Simulation summary

| Formula | Symmetry | System | Theory | Remark | E$_{m}$(ΔV/V$_{0}$ = -1.5%, hydrostatic strain) [eV] | E$_{m}$(ΔV/V$_{0}$ = +1.5%, hydrostatic strain) [eV] | Diffusion barrier with -2% equibiaxial strain applied in the (001) plane (most favourable orientation) [eV] | Diffusion barrier with +2% equibiaxial strain applied in the (001) plane (most favourable orientation) [eV] | Minimum hopping barrier among orientations at ε = -1% under uniaxial stress σ ∥ [110] [eV] | Minimum hopping barrier among orientations at ε = +1% under uniaxial stress σ ∥ [110] [eV] |
|---|---|---|---|---|---|---|---|---|---|---|
| BN | F-43m | Pd migration by the interstitial mechanism, path: the lowest for long-range travel, charge 0 | r²SCAN | a rival form or path lies close; not checked against measurements | 2.300 | 2.348 | 2.806 | 2.536 | 2.435 | 2.427 |